Computed values

Q: What does r2SCAN meta-GGA give for the (110) surface plane of full-Heusler TiMn2Ge (t_film = 6.1 Å) (remark: doubtful)?
A: The net magnetic moment μ is 1.03 μ_B/atom.

Task: estimate the B3PW91 result for B substituting for Ge (site 2 of 2) in Ge3N4 (space group P31c) (1 in 12) (remark: doubtful: a hybrid seldom loses a moment, so this one has probably kept a false state from its start).
Answer: calculated max. energy gap near E_F 2.930 eV, calculated occupied-unoccupied gap 0.000 eV, total spin moment per cell 0.000 μ_B and max. atomic spin moment m_s 0.207 μ_B

Q: What does HSE06 hybrid DFT give for V(Al)^{0} in Ag2 Al1 In1 Pd2 Zr2 (space group #115) (32 atoms/cell)?
A: The mean density of states in a window of roughly ±0.4 eV centred on E_F is 0.365 states/eV per atom.

Task: estimate the rVV10 result for Sb(V) (site 1 of 2) in S7 Se1 V2 W2 (space group #1) (1 out of 4).
Answer: a 3.307 angstrom, b lattice parameter 5.723 angstrom, c-axis lattice parameter 12.75 angstrom, average distance from the impurity site to the 6 nearest atoms 2.580 angstrom and per-atom volume change ΔV/V_0 4.418 %

Q: What does DFT (PBEsol) give for HfZrMo (space group I4mm) (remark: without LO-TO splitting)?
A: The highest optical phonon frequency at Γ is 187 cm^-1.

Task: estimate the r2SCAN+D3(BJ) result for the (110) surface plane of intermetallic MgTiZn2 (space group #225) (t_film = 8.9 Å).
Answer: workfunction 4.43 eV

Q: What does HSE06 hybrid DFT give for Rh substituting for Nb in NbTe4 (space group C2/c) (1 in 6)?
A: The calculated occupied-unoccupied gap is 0.000 eV.

Task: estimate the SevenNet-l3i5 (machine-learned potential) result for Sr2ZrPbO6 (space group R3).
Answer: G_H 54.01 GPa, VRH Young's modulus 140.3 GPa, c11 226.9 GPa, c12 103.4 GPa, c13 74.19 GPa and c33 136.4 GPa